Task: estimate the r²SCAN result for monoclinic Sr3B6O11F2 in #4.
Answer: electron Frohlich coupling 3.27, electron polaron binding 205 meV, electron polaron mass 1.2 m_e, hole Frohlich coupling 17.4 and mean longitudinal polar phonon 60 meV

Task: estimate the r²SCAN result for cubic NiCo2S4 in #227.
Answer: plasma energy 2.7 eV, root mean square Fermi speed 0.30 ×10⁶ m/s, coupling weighted logarithmic mean phonon energy 25 meV, coupling weighted root mean square phonon energy 31 meV, lambda times mean square phonon energy 320 meV² and phonon energy below which half of lambda lies 29 meV

Task: estimate the r2SCAN and HSE06 result for monoclinic Ba2EuNbO6 in #15.
Answer: strongest infrared line 474 cm-1, strongest infrared line's intensity 1761 km/mol, total infrared intensity 13746 km/mol and highest polar longitudinal frequency 754 cm-1

Q: What does r²SCAN give for orthorhombic CaCuMg14O16 in #47 (remark: without LO-TO splitting)?
A: The highest zone-center phonon frequency is 657 cm⁻¹.